Q: What does ωB97M-V/SMD//B3LYP-D4 give for the Al(OH)₂(H₂O)-SbH₂ + H₂O₂ reaction in water (Al–Sb bond oxidation, cluster model of AlSb) (1 M etchant, +3 explicit H2O, multi-step oxidation) (remark: this method missed its lab check; includes the metal's uptake of water; the metal may hold too few waters)?
A: The electronic energy of the post-reaction complex with respect to the separated reactants is -496.8 kJ/mol.

Q: What does ωB97M-V/SMD//B3LYP-D4 give for the aqueous cleavage of the Si-O bond of Si(OH)3-OB(OH)2 (a cluster model of borosilicate glass) by water (helped by H3PO4) (3 further explicit waters, etchant at 1 mol/L, associative path) (remark: this method missed its lab check)?
A: The electronic energy of the post-reaction complex with respect to the separated reactants is -38.4 kJ/mol.

Q: What does ωB97M-V/SMD//B3LYP-D4 give for the aqueous cleavage of the Si-O bond of Si(OSiH3)2F-OSiH3 (a cluster model of SiO2) by water (helped by H2SO4) (3 further explicit waters, etchant at 1 mol/L, its parts already together, associative path) (remark: this method missed its lab check)?
A: The electronic energy of the post-reaction complex with respect to the separated reactants is -27.9 kJ/mol.

Task: estimate the ωB97M-V/SMD//B3LYP-D4 result for H₃O⁺-mediated Si–O bond hydrolysis in Si(OH)₂F–OSiH₃ (SiO₂ cluster model) in aqueous solution (1 M etchant, 3 more waters treated explicitly, associative channel) (remark: this method missed its lab check; probably too high, as the hydronium must stay beside the bond).
Answer: electronic energy of the post-reaction complex with respect to the separated reactants -17.6 kJ/mol

Q: What does ωB97M-V/SMD//B3LYP-D4 give for OH⁻-mediated Si–N bond breaking in the Si(NH₂)₂(OH)-NHSiH₃ cluster model of silicon nitride in water (1 M etchant, 3 more waters treated explicitly, associative channel) (remark: this method missed its lab check)?
A: The electronic energy of the post-reaction complex with respect to the separated reactants is -92.8 kJ/mol.

Q: What does ωB97M-V/SMD//B3LYP-D4 give for the breaking of the silicon-silicon bond in Si(OH)F₂-SiH₃ (a molecular model of silicon) by the F⁻ ion in water (1 M etchant, 3 more waters treated explicitly, associative channel) (remark: this method missed its lab check)?
A: The electronic energy of the post-reaction complex with respect to the separated reactants is -195.3 kJ/mol.

Q: What does ωB97M-V/SMD//B3LYP-D4 give for the aqueous cleavage of the Zr-O bond of Zr(OH)3-OSi(OH)3 (a cluster model of a silicate of Zr) by F⁻ (3 further explicit waters, etchant at 1 mol/L, a path on which the metal first binds the new group) (remark: this method missed its lab check; includes the metal's uptake of water; the metal may hold too few waters; forms with a further bridge, which can be much lower, were left out)?
A: The electronic energy of the post-reaction complex with respect to the separated reactants is -115.6 kJ/mol.

Task: estimate the ωB97M-V/SMD//B3LYP-D4 result for Al–O bond cleavage in Al(OH)₂(H₂O)-OAl(OH)₂(H₂O) (a cluster model of Al₂O₃) by H₂O₂ in aqueous solution with the reagent's O–O bond left intact (3 extra explicit H2O, [etchant] = 1 M, incoming ligand coordinates to the metal first) (remark: this method missed its lab check; includes the metal's uptake of water; the metal may hold too few waters; forms with a further bridge, which can be much lower, were left out).
Answer: electronic energy of the post-reaction complex with respect to the separated reactants -55.9 kJ/mol

Task: estimate the ωB97M-V/SMD//B3LYP-D4 result for the reaction of Si(OSiH₃)₂Cl–OSiH₃ (model compound for SiO₂) with HF and the H₃O⁺ ion that cleaves the Si–O linkage in water (explicit solvation by 3 extra waters, 1 molar etchant in preassociated form, associative channel) (remark: this method missed its lab check).
Answer: electronic energy of the post-reaction complex with respect to the separated reactants -43.8 kJ/mol

Q: What does ωB97M-V/SMD//B3LYP-D4 give for the aqueous cleavage of the Ge-Ge bond of GeH3-GeH3 (a cluster model of germanium) by HF (3 further explicit waters, etchant at 1 mol/L, direct path with no adduct) (remark: this method missed its lab check; a structure keeps a stray imaginary mode)?
A: The electronic energy of the post-reaction complex with respect to the separated reactants is -10.0 kJ/mol.

Task: estimate the ωB97M-V/SMD//B3LYP-D4 result for the aqueous cleavage of the Si-N bond of Si(OPO(OH)2)(OH)2-NHSiH3 (a cluster model of nitride in phosphoric acid) by acid hydrolysis with H3O⁺ (3 further explicit waters, etchant at 1 mol/L, associative path) (remark: this method missed its lab check).
Answer: electronic energy of the post-reaction complex with respect to the separated reactants -122.0 kJ/mol

Q: What does ωB97M-V/SMD//B3LYP-D4 give for the cleavage of the Si–Ge bond by HF in water for the SiH₂(OH)-Ge(GeH₃)₃ cluster model of SiGe (1 M etchant, 3 more waters treated explicitly, associative channel) (remark: this method missed its lab check)?
A: The electronic energy of the post-reaction complex with respect to the separated reactants is -127.0 kJ/mol.